When an ultrathin sheet of W₂SeTe₃ (space group #10) (2 layers thick) is calculated with r2SCAN+rVV10, the calculated energy gap is 1.08 eV.